Hf$_{4}$C$_{3}$P in R$\bar{3}$m | DFT (r2SCAN) | net moment 0.00 μB/atom
Sc3GeC in Pm-3m | DFT (r2SCAN) | net moment 0.00 μB/atom
TbHfN$_{2}$ in R$\bar{3}$m | DFT (r2SCAN) (remark: 4f moments left out) | net moment 0.00 μB/atom
HgAs$_{2}$ in P$\bar{3}$m1 | r2SCAN+D4 | net moment 0.00 μB/atom